Formula & Method & Remark & Result \\
\hline
IGZO glass (In:Ga:Zn = 50:45:5) & r2SCAN with HSE06's shift & a learned potential made the glass & RI at 633 nm 2.025 \\
amorphous Ge16As11Se73 & r2SCAN with HSE06's shift & a learned potential made the glass; this method failed a lab check: Tauc gap, between like materials & computed Tauc band gap 1.64 eV \\